Simulation summary

lithium strontium copper chloride LiSrCuCl6 (P312) / r²SCAN+D4 / volume 23.7 Å³/atom
CrB-type VB (Cmcm) / PET-OMat-S (machine-learned potential) / lowest optical phonon at the zone centre (negative if imaginary) 285.6 cm⁻¹
calcium zinc magnesium oxide CaZnMg2O4 (Pmm2) / rigid-ion Morse (force field) / energy of mixing from CaMgO2 and ZnMgO2 in the Pmmn structure 62.49 meV/atom
magnesium beryllium zinc telluride MgBeZn4Te6 (P3m1) / revM06 / calculated smallest direct gap 4.023 eV
Rb2BiIO6 (Fm-3m) / LDA / lowest optical phonon at the zone centre (negative if imaginary) -31.45 cm⁻¹
VMoSi3Ge (Cm), under biaxial strain of +3% in the (100) plane / LDA / density of states within about 0.2 eV of the Fermi level 0.363 states/eV per atom / energy relative to the unstrained cell 29.62 meV/atom / mean in-plane stress, positive in tension 11.46 GPa
AlB2 (P6/mmm), -1.2% uniaxial strain along [11-20] / MACE-MPA-0 (machine-learned potential) / energy relative to the unstrained cell 1.297 meV/atom / uniaxial stress, positive in tension -4.221 GPa
corundum-type V2O3 (R-3c), -3.6% biaxial strain in the (10-10) plane, other dimensions held / HSE06 / largest spin moment on one atom 1.623 μB / energy relative to the unstrained cell 45.81 meV/atom / mean in-plane stress, positive in tension -21.73 GPa; vs expt.: unstrained V2O3 (R-3c): ordered moment = 1.2 μB (for V)
gallium aluminum indium antimonide Ga2AlIn2Sb5 (R3m) / PET-OMat-S (machine-learned potential) / formation energy -0.11 eV/atom
scandium indium nitride Sc2InN3 (I4/mmm), P = 10 GPa / r2SCAN / change in volume -4.404 %
PtTeI2 (P2_1/m) / evGW@r²SCAN / calculated band gap 1.46 eV
CuAlSTe (I2_12_12_1) / PET-MAD-S 1.6 (machine-learned potential) / formation energy -0.65 eV/atom
RbLiTeCl6 (P312) / r2SCAN / static dielectric constant 8.7
K-Rb-Li-Bi compound KRb3Li2Bi2 (Pm) / HSE06 / density 3.716 g/cm³ / mean distance to the nearest neighbour 3.254 Å / lattice constant a 7.018 Å / lattice constant b 6.561 Å / lattice constant c 7.239 Å / β of the conventional cell 102.8 °
Sr2RuAlO6 (Fm-3m) / LDA (VWN) (remark: not the ground state) / density of states within about 0.2 eV of the Fermi level 0.499 states/eV per atom / spin polarisation near the Fermi level -2.75 % / largest spin moment on one atom 0.887 μB
ordered CdS0.5Se0.5 (P-4m2) / B3LYP / calculated band gap 1.90 eV
MgHgS2 (P-4m2) / PBEsol / bulk modulus 58 GPa
rubidium sodium beryllium phosphide RbNaBe2P2 (P4mm) / PBEsol (remark: doubtful) / static dielectric constant 12.0
thallium indium ruthenium hydride TlInRuH6 (P312) / optB88-vdW / calculated band gap 1.24 eV
ordered MgS0.5Te0.5 (I-42d) / r2SCAN / volume 27.6 Å³/atom
Cu, [001] axis strained by +2%, remaining dimensions unchanged / HSE06 / density of states within about 0.2 eV of the Fermi level 0.226 states/eV per atom / mean Fermi velocity 14.47 10⁵ m/s
LaAuZnP2 (P3m1) / LDA / formation energy -0.77 eV/atom
Ca2Co2BSi (Immm), under biaxial strain of -2% in the (100) plane / HSE06 (remark: without LO-TO splitting) / highest zone-center phonon frequency 868 cm-1
Au-Al compound Au5Al (P4/mmm) / r2SCAN / volume 17.0 Å³/atom
gadolinium copper oxide GdCuO2 (P6_3/mmc) / TASK / largest spin moment on one atom 6.737 μB
Ti2SiN (R3m) / r2SCAN / volume 12.2 Å³/atom
Mg3ZnO2S2 (Pmm2) / r2SCAN / highest zone-centre vibration of the computed cell 608.8 cm⁻¹
CaZnPb (P63mc), at 0.5 GPa / SG4 / volume 23.9 Å³/atom
perovskite CaSnO3 / r2SCAN (remark: without LO-TO splitting) / highest zone-center phonon frequency 725 cm-1
BiSO3F (P21/m) / SevenNet-l3i5 (machine-learned potential) / formation energy -1.51 eV/atom
yttrium nickel boride YNiB2 (Amm2) / HISS / volume 13.5 Å³/atom
MgHg2TeSSe (P2_1) / HSE06 / calculated band gap 1.28 eV